First-principles data

Compound; Space group; Functional; Difference between the lowest direct and fundamental band gaps (E_dir − Eg) in DD-r2SCANH [eV]
lithium aluminum tetrafluoride; I-4m2; DD-r²SCANH; 0.39